1. Hf2Sn2S5O3 (Cm): r²SCAN (remark: doubtful: the cell and its end members may not have kept one structure) energy of mixing from HfSnO4 and HfSnS4 in the P-421m structure 106.3 meV/atom